Computed values

1. trigonal Ti3O(0001)/α-Mg3Sb2(10-11) contact, fit 2: r²SCAN+rVV10 with HSE06 band edges (remark: this method failed a lab check: a barrier's change between two metals on one substrate) electron barrier -0.223 eV, hole barrier 0.741 eV
2. Fm-3m SrF2(111) on Fm-3m SrS(100): r²SCAN+rVV10 with HSE06 band edges valence offset (film less substrate) -4.42 eV, conduction offset (film less substrate) 1.23 eV
3. cubic GaAs(111)A/SnSe(100) (Pnma) interface, fit 2: r²SCAN+rVV10 work of separation 0.529 J/m², shortest distance across 2.67 Å, interface dipole 0.0438 eV
4. cubic LiI(100)/orthorhombic RuP2(101) interface: r²SCAN+rVV10 work of separation 0.515 J/m², shortest distance across 2.63 Å, interface dipole -0.983 eV